Calculated properties

We ran r²SCAN+rVV10 on C$_{6}$H$_{14}$N$_{2}$O$_{2}$Si in P$\bar{1}$, No. 2 and found that its distance to the next valence band is 0.10 eV.
We ran r²SCAN on K$_{3}$Ag(SO$_{4}$)$_{2}$ in P$\bar{3}$m1, No. 164 and found that its distance to the next valence band is 0.00 eV.
When C$_{11}$H$_{9}$ClN$_{2}$O$_{4}$ in P$\bar{1}$, No. 2 is calculated with r²SCAN+rVV10, the distance to the next valence band is 0.20 eV.
When Cs$_{3}$Au$_{2}$Br in Immm, No. 71 is calculated with r²SCAN, the distance to the next valence band is 0.10 eV.
When Li$_{2}$CaCeS$_{4}$ in P2/m, No. 10 is calculated with r²SCAN, the distance to the next valence band is 0.15 eV.
We ran r²SCAN+rVV10 on CsRbVS3 in C2/m and found that its distance to the next valence band is 1.25 eV.
When Ca$_{6}$N$_{3}$HBr$_{2}$ in P$\bar{3}$m1, No. 164 is calculated with r²SCAN, the distance to the next valence band is 0.00 eV.
When C$_{12}$H$_{17}$IO$_{3}$ in P2$_{1}$, No. 4 is calculated with r²SCAN+rVV10, the distance to the next valence band is 0.00 eV.
When orthorhombic Y$_{2}$Mo$_{3}$O$_{12}$ in Pbcn, No. 60 is calculated with r²SCAN, the distance to the next valence band is 0.00 eV.
We ran r²SCAN on KTl$_{2}$Zn$_{2}$F$_{7}$ in I4/mmm, No. 139 and found that its distance to the next valence band is 0.00 eV.
We ran r²SCAN+rVV10 on K$_{3}$Ac$_{2}$BiS$_{6}$ in C2/m, No. 12 and found that its distance to the next valence band is 0.17 eV.
We ran r²SCAN+rVV10 on CsAgZrSe2S in P21/m and found that its distance to the next valence band is 0.12 eV.
When Sc2SmNa3Te6 in No. 12 is calculated with r²SCAN+rVV10, the distance to the next valence band is 0.00 eV.
When PtO$_{2}$ in R$\bar{3}$m, No. 166 is calculated with r²SCAN+rVV10, the distance to the next valence band is 0.01 eV.
When K$_{6}$SnBr$_{8}$ in R$\bar{3}$, No. 148 is calculated with r²SCAN+rVV10, the distance to the next valence band is 0.74 eV.
When Sb$_{2}$O$_{3}$ in C2/m, No. 12 is calculated with r²SCAN+rVV10, the distance to the next valence band is 0.35 eV.
We ran r²SCAN+rVV10 on Bi$_{2}$MgSe$_{4}$ in Fd$\bar{3}$m, No. 227 and found that its distance to the next valence band is 0.00 eV.
We ran r²SCAN on Pb$_{5}$Bi$_{17}$O$_{23}$(PO$_{4}$)$_{5}$ in Cm, No. 8 and found that its distance to the next valence band is 0.01 eV.
We ran r²SCAN+rVV10 on Rb2HfSb2O6 in C2/m and found that its distance to the next valence band is 0.60 eV.
When ordered NaI$_{0.5}$Cl$_{0.5}$ in R$\bar{3}$m, No. 166 is calculated with r²SCAN+rVV10, the distance to the next valence band is 0.00 eV.
We ran r²SCAN on ordered Sn$_{0.5}$Ge$_{0.5}$F$_{3}$ in C2/m, No. 12 and found that its distance to the next valence band is 1.84 eV.
We ran r²SCAN on La(OH)$_{2}$F in P2$_{1}$/m, No. 11 and found that its distance to the next valence band is 0.10 eV.
We ran r²SCAN+rVV10 on TlCaPS$_{4}$ in P2$_{1}$/m, No. 11 and found that its distance to the next valence band is 0.10 eV.
When SrS2 in Immm is calculated with r²SCAN+rVV10, the distance to the next valence band is 1.10 eV.